Calculated properties

At the r2SCAN+rVV10 level, KYI3 (P6322) shows a magnetic moment of 0.00 Bohr magnetons per atom.
At the r2SCAN level, Ru3Rh3Ge8 (I-4) shows a magnetic moment of 0.00 Bohr magnetons per atom.
According to r2SCAN+D4, Bi₂Po₃ (P3̄m1) has a magnetic moment of 0.00 Bohr magnetons per atom.
At the r2SCAN level, AgAu (P4/nmm) shows a magnetic moment of 0.00 Bohr magnetons per atom.
According to r2SCAN, NaCl-type tin telluride has a magnetic moment of 0.00 Bohr magnetons per atom.
At the HSE06 level, Cu4MgS3 (P-43m) shows a magnetic moment of 0.06 Bohr magnetons per atom.
At the r2SCAN level, KAuF4 (I4/mcm) shows a magnetic moment of 0.00 Bohr magnetons per atom.
At the PBEsol level, Al₃MoScZr (R3̄m) shows a magnetic moment of 0.00 Bohr magnetons per atom.
According to r2SCAN, Al₅O₁₂Pr₃ garnet (remark: 4f moments left out) has a magnetic moment of 0.00 Bohr magnetons per atom.
According to r2SCAN, Ba₅Na₄O₂₈W₇ (P2) has a magnetic moment of 0.00 Bohr magnetons per atom.
According to r2SCAN, RbRhH3 (Pm-3m) has a magnetic moment of 0.00 Bohr magnetons per atom.
At the r2SCAN level, GaMgYb (P6̄2m) shows a magnetic moment of 0.00 Bohr magnetons per atom.